{"formula": "Si(100)-(2×1), with one OH and one H on each dimer, and every OH on the same side of the row", "case": "N atom (in C12H33HfN4; bonded to H, 2 C and Hf) of reacted Hf(NEtMe)4 (turned into C12H33HfN4 (with H from the slab, on O)), coverage 0.42 per nm²", "xc": "HSE06 ΔSCF on r2SCAN+rVV10 geometries", "remark": "its lab check passed, but had no case like this; other products may be lower", "N 1s core-level binding energy (CLBE, from the surface's pre-adsorption vacuum level, aligned to one measured peak) [eV]": 404.46}
{"formula": "RuAl(110) (clean surface)", "case": "N atom (bonded to 2 C and Hf) of intact adsorbed HfCp(NMe2)3, coverage 1.00 per nm²", "xc": "PBEsol ΔSCF on r2SCAN+rVV10 geometries", "remark": "its lab check passed, but had no case like this; partly dissociated, with a bond stretched by over 18%; at best metastable, as a reacted form is lower; the hole is probably overscreened in this small cell; a charge-transfer final state, so the main line may lie higher", "binding energy of the N 1s photoemission line (zero at the Fermi level, calibrated using one measured line) [eV]": 398.05}
{"formula": "TiN(001)–amorphous Al2O3–TiN(001) junction", "case": "mean line of the regular N atoms inside the electrode in a stack", "xc": "r2SCAN ΔSCF", "remark": "one small model of the interface; the stack has a lower, rebuilt form", "nitrogen 1s photoelectron binding energy E_b below the Fermi level, calibrated to one experimental reference line [eV]": 397.13}
{"formula": "gaseous (diethylamino)trimethylsilane (SiMe3(NEt2))", "case": "N atom (bonded to 2 C and Si), isolated molecule", "xc": "r2SCAN ΔSCF on r2SCAN+rVV10 geometries", "N 1s core ionization energy (vacuum-level reference, calibrated using one measured peak) [eV]": 403.38, "nitrogen 1s core-electron binding energy shift (ΔCEBE) from N bonded to 3 H in gaseous NH3 [eV]": -2.14, "initial-state contribution to the N 1s core-level shift relative to N bonded to 3 H in gas-phase NH3 [eV]": -0.31, "core-hole screening part of the N 1s CLS relative to N coordinated to 3 H in an isolated NH3 molecule [eV]": -1.83}
{"formula": "bare monoclinic-phase HfO2 (-111) substrate", "case": "N atom (bonded to 2 H and C, and to Hf of the surface; donating an H bond to O) of intact adsorbed aniline, coverage 0.76 per nm²", "xc": "HSE06 ΔSCF on r2SCAN+rVV10 geometries", "remark": "its lab check passed, but had no case like this", "N 1s core-level binding energy (CLBE, from the surface's pre-adsorption vacuum level, aligned to one measured peak) [eV]": 405.47}
{"formula": "Si3N4(0001) (β phase, NH2: 6.0 nm⁻², NH: 6.0 nm⁻²)", "case": "N atom (in C4H12NSi; bonded to 2 C and Si) of the adsorbed product of the step N-H* + SiH2(NEt2)2 → N-SiH2(NEt2)* + HNEt2, coverage 0.67 per nm²", "xc": "PBEsol ΔSCF on r2SCAN+rVV10 geometries", "remark": "its lab check passed, but had no case like this; the product may have lower forms", "N 1s core-level binding energy (CLBE, from the surface's pre-adsorption vacuum level, aligned to one measured peak) [eV]": 402.65, "binding energy offset of the nitrogen 1s photoemission peak from the substrate's own peak [eV]": 2.10}
{"formula": "Cu(111) (clean surface)", "case": "N atom (bonded to H and 2 C, and to Cu of the surface) of intact adsorbed HNMe2, coverage 1.14 per nm²", "xc": "RPBE ΔSCF on r2SCAN+rVV10 geometries", "remark": "its lab check passed, but had no case like this", "binding energy of the N 1s photoemission line (zero at the Fermi level, calibrated using one measured line) [eV]": 399.89}
{"formula": "Rh(111) (clean surface)", "case": "N atom (in C6H14NSi; bonded to 2 C and Si) of reacted SiH3(NiPr2) (split into C6H14NSi (on Rh) and 3 × H (on Rh)), coverage 1.01 per nm²", "xc": "RPBE ΔSCF on r2SCAN+rVV10 geometries", "remark": "its lab check passed, but had no case like this; other products may be lower", "binding energy of the N 1s photoemission line (zero at the Fermi level, calibrated using one measured line) [eV]": 397.89}
{"formula": "NiAl(110) (clean surface)", "case": "N atom (bonded to 2 C and Hf; one of 2 alike) of intact adsorbed Hf(NMe2)4, coverage 1.08 per nm²", "xc": "r2SCAN ΔSCF on r2SCAN+rVV10 geometries", "remark": "its lab check passed, but had no case like this; the hole is probably overscreened in this small cell", "binding energy of the N 1s photoemission line (zero at the Fermi level, calibrated using one measured line) [eV]": 398.11}
{"formula": "gaseous tetrakis(ethylmethylamido)titanium (Ti(NEtMe)4)", "case": "N atom (bonded to 2 C and Ti; one of 4 alike), isolated molecule", "xc": "PBEsol ΔSCF on r2SCAN+rVV10 geometries", "N 1s core ionization energy (vacuum-level reference, calibrated using one measured peak) [eV]": 402.78, "nitrogen 1s core-electron binding energy shift (ΔCEBE) from N bonded to 3 H in gaseous NH3 [eV]": -2.74}
{"formula": "Ru(0001) with one fcc-bound H atom per top-layer Ru atom", "case": "N atom (in NH; bonded to H, and to 3 Ru of the surface) of reacted atomic N (turned into NH (with H from the slab, on Ru)), coverage 0.99 per nm²", "xc": "r2SCAN ΔSCF on r2SCAN+rVV10 geometries", "remark": "other products may be lower", "binding energy of the N 1s photoemission line (zero at the Fermi level, calibrated using one measured line) [eV]": 397.44}
{"formula": "bare TiN(111), ending in Ti", "case": "surface N atom (bonded to 6 Ti; 1.1 Å below the surface's top heavy atom; one of 12 alike)", "xc": "PBEsol ΔSCF on r2SCAN+rVV10 geometries", "remark": "its lab check passed, but had no case like this", "binding energy of the N 1s photoemission line (zero at the Fermi level, calibrated using one measured line) [eV]": 397.69, "binding energy offset of the nitrogen 1s photoemission peak from the substrate's own peak [eV]": 0.25}
{"formula": "Mo(110), with half a layer of O in threefold hollows (2×1)", "case": "N atom (bonded to 2 C and Hf, and to Mo of the surface; one of 2 alike) of intact adsorbed HfCp(NMe2)3, coverage 0.89 per nm²", "xc": "RPBE ΔSCF on r2SCAN+rVV10 geometries", "remark": "its lab check passed, but had no case like this; at best metastable, as a reacted form is lower", "binding energy of the N 1s photoemission line (zero at the Fermi level, calibrated using one measured line) [eV]": 398.16}
{"formula": "MgO(100) (clean surface)", "case": "N atom (bonded to H and 2 C, and to Mg of the surface) of intact adsorbed HNMe2, coverage 0.71 per nm²", "xc": "HSE06 ΔSCF on r2SCAN+rVV10 geometries", "N 1s core-level binding energy (CLBE, from the surface's pre-adsorption vacuum level, aligned to one measured peak) [eV]": 404.76}
{"formula": "hydroxylated w-ZnO(0001) with a bridging OH coverage of 5.6 nm⁻²", "case": "N atom (in C6H18N3Zr; bonded to 2 C and Zr) of the adsorbed product of the step O-H* + Zr(NMe2)4 → O-Zr(NMe2)3* + HNMe2, coverage 0.92 per nm²", "xc": "r2SCAN ΔSCF on r2SCAN+rVV10 geometries", "remark": "its lab check passed, but had no case like this; the slab has an unscreened polarization field; the slab's own field lowers the top's lines by roughly 0.2 eV against the substrate's; the product may have lower forms", "N 1s core-level binding energy (CLBE, from the surface's pre-adsorption vacuum level, aligned to one measured peak) [eV]": 401.02}
{"formula": "Ir(111), with a quarter layer of O in fcc hollows (2×2)", "case": "N atom (bonded to H and 2 C, and to Ir of the surface) of intact adsorbed HNMe2, coverage 0.98 per nm²", "xc": "r2SCAN ΔSCF on r2SCAN+rVV10 geometries", "remark": "its lab check passed, but had no case like this", "binding energy of the N 1s photoemission line (zero at the Fermi level, calibrated using one measured line) [eV]": 399.81}